Calculated properties

Ga_As centre near the interface of Al2O3-capped In0.5Ga0.5As(110), 9.1 Å from interface 2 toward the In0.5Ga0.5As bulk, bottom (110) In0.5Ga0.5As/Al2O3 boundary, bonds to 2 Ga + 2 In by HSE (remark: one site in one model; this method missed its lab check; includes rebonding) → vertical level above valence band of In0.5Ga0.5As (charge -1 to 0) 0.15 eV, relaxation energy after the vertical transition (charge -1 to 0) 0.29 eV, mass-weighted displacement ΔQ between the charge states (0/-1) 10.0 amu^½ Å
amorphous In-Ga-Zn oxide (In:Ga:Zn = 10:1:1), O atom (bonded to 2 In, 1 Ga and 1 Zn; 2.55 Å from the defect) at interstitial H (charge -1; as H on metal; nearest metals Zn at 1.9 Å, Ga at 2.0 Å, In at 2.1 Å, In at 3.1 Å and In at 3.1 Å) by HSE06 on r2SCAN geometries (remark: such values missed their lab check; a learned potential made the glass; usually not the lowest form at this charge) → quadrupole coupling C_Q of ¹⁷O 3.72 MHz
baddeleyite-type HfO2, V_Hf–V_O center, 3-fold Hf-coordinated O site, mean distance 2.08 Å, total magnetic moment 2 μB for q = +2 and 1 μB for q = +1 by HSE (remark: such values missed their lab check) → effective phonon energy (charge +2, along the +2/+1 configuration coordinate) 28 meV, relaxation energy (charge +1, from the geometry of charge +2) 1.53 eV, Huang Rhys factor (charge +1, from the geometry of charge +2) 41, effective phonon energy (charge +1, along the +2/+1 configuration coordinate) 33 meV, emission width at 0 K (electron capture at charge +2) 0.61 eV
bare TiN(100), surface Ti atom (bonded to 5 N, and to C of the adsorbate; 0.1 Å above the adsorbate-free surface's top heavy atom; one of 2 alike) beside the adsorbed product of the step ZnEt* → Zn* + Et* (earlier: ZnEt2 dissociates at its bond to Et), coverage 0.86 per nm² by PBEsol ΔSCF on r2SCAN+rVV10 geometries (remark: its lab check passed, but had no case like this; its calibration, in a metal, may not carry over; the product may have lower forms) → core-level Ti 2p3/2 binding energy (from the Fermi level, calibrated to one measured line) 455.00 eV